Computed values

Q: What does r²SCAN+rVV10 give for the 197Au Mössbauer spectrum of Rb4Au6Se3S2 (P31m, No. 157)?
A: The Au quadrupole splitting is -5.19 mm/s, the electric field gradient (EFG) V_zz at gold nuclei is -48.9 ×10²¹ V/m² and the (V_xx − V_yy)/V_zz at the Au site is 0.10.

Task: estimate the r²SCAN with HSE06 band edges result for the Mg self-interstitial in MgTe2O5 (Pbcn, No. 60) (remark: further charges may be stable).
Answer: (+2/+1) defect level above the top of the valence band 1.93 eV, (+2/+1) defect level below the bottom of the conduction band 1.43 eV, (+1/0) defect level above the top of the valence band 1.96 eV and (+1/0) defect level below the bottom of the conduction band 1.41 eV

Q: What does r²SCAN+SOC give for rubidium iron selenide (Rb2FeSe3) (Cmcm, No. 63)?
A: The magnetocrystalline anisotropy constant is 0.067 MJ/m³ and the magnetic anisotropy energy (MAE) is 0.075 meV per magnetic atom.

Q: What does r²SCAN+SOC give for electrons in Sn4GeTe4Se (R3m, No. 160) (remark: The undoped crystal's own electrons and holes change the coefficient by 10 μV/K or more up to 10¹⁸ per cm³ at 300 K, up to 10¹⁹ at 600 K and up to 10²⁰ at 900 K, and the second set's often at heavier doping and lower temperature too. Those values hang on the gap, and on giving electrons and holes the same relaxation time. r2SCAN usually makes a gap too narrow. HSE06 gives these bands a gap of 0.17 eV)?
A: The S at carrier concentration 1e+21 cm⁻³ and T = 600 K is -92 uV/K.

Q: What does r²SCAN+rVV10 and r²SCAN give for PbS (Cmcm)?
A: The electron polaron effective mass is 0.39 m0.

Q: What does r²SCAN+U shifted to the HSE06 gap give for Fe6O7F5 (Pm, No. 6)?
A: The linear absorption coefficient (direct transitions, 589 nm) is 6.2 per μm.

Task: estimate the r²SCAN+rVV10 with HSE06 band edges result for Pbcn Mo2C(010) on Ibam SiS2(010) (remark: this method failed a lab check: a barrier's change between two metals on one substrate).
Answer: Schottky barrier Φ_n 1.52 eV and Schottky barrier Φ_p 2.35 eV

Task: estimate the r2SCAN result for CaCo2SiP (I4mm).
Answer: real dielectric function ε_1(633 nm) 0.54